Calculated properties

[PBE+D3(BJ)] CdPb3O4 (No. 99), sheet, 1 layer: mean distance to the nearest neighbour = 2.307 Å, height between the outermost atoms = 6.500 Å, lattice constant a = 4.143 Å
[DFT (PBE)] zincblende SiGe (No. 216), neutral vacancy on the germanium sublattice, 32-atom cell (remark: doubtful: the moment doesn't fit the electron count, so bands are partly filled on this k-mesh): net spin moment of the cell = 0.667 μB, largest spin moment on one atom = 0.038 μB
[PET-OMat-S (machine-learned potential)] CoPt2NiAl4 (No. 38), neutral vacancy on the cobalt sublattice, under +1.5% of biaxial strain in the (001) plane (on the ordered crystal's own axes), 32-atom cell, from the pure elements: formation energy = 0.75 eV
[DFT (PBE)] RhCoAs (No. 62), (010)-oriented surface, 3.8 Å film: magnetic moment = 0.56 μB/atom